Computed values

r2SCAN+rVV10 predicts that LuNi (Pnma) has a shear modulus μ of 32 GPa and a Young's modulus of 86 GPa. r2SCAN gives Sr2Ir3O8 (R-3m) a shear modulus μ of 45 GPa and a Young's modulus of 120 GPa. r2SCAN+rVV10 predicts that HgCd2Te2S (Cmc2_1) has a shear modulus μ of 14 GPa and a Young's modulus of 38 GPa. r2SCAN predicts that OsSbTe (P2_1/c) has a shear modulus μ of 90 GPa and a Young's modulus of 220 GPa. r2SCAN gives Co5Al3 (Cmmm) a shear modulus μ of 115 GPa and a Young's modulus of 287 GPa. r2SCAN gives Bi4Ge5IrO18 (Pm) a shear modulus μ of 34 GPa and a Young's modulus of 83 GPa. r2SCAN gives Sc4BiS2 (Pnma) a shear modulus μ of 46 GPa and a Young's modulus of 117 GPa. r2SCAN gives manganese palladium sulfide (MnPd5S) (P4/mmm) a shear modulus μ of 50 GPa and a Young's modulus of 135 GPa. r2SCAN gives Zr6Cu16Al7 intermetallic (Fm-3m) a shear modulus μ of 85 GPa and a Young's modulus of 213 GPa. r2SCAN gives MoBe4 (I4/mmm) a shear modulus μ of 131 GPa and a Young's modulus of 313 GPa. r2SCAN predicts that ThNiSi (I41md) has a shear modulus μ of 42 GPa and a Young's modulus of 114 GPa. r2SCAN gives calcium lead oxide (CaPb2O3) (Pnma) a shear modulus μ of 18 GPa and a Young's modulus of 44 GPa.